Task: estimate the DFT-r2SCAN result for MnCuPO5 (P-1).
Answer: density 4.304 g/cm³, mean distance to the nearest neighbour 1.663 Å, lattice constant a 5.236 Å, lattice constant b 5.337 Å, lattice constant c 6.993 Å and mean distance from the Cu site to its 6 nearest neighbours 2.141 Å

Task: estimate the MACE-MPA-0 (machine-learned potential) result for Cu2Ni (Cmcm).
Answer: shear modulus (Hill average) 57.52 GPa, Young's modulus (Hill average) 152.6 GPa, Poisson's ratio (Hill average) 0.327, longitudinal speed of sound in a polycrystal 5.015 km/s, transverse speed of sound in a polycrystal 2.545 km/s and elastic Debye temperature 375.4 K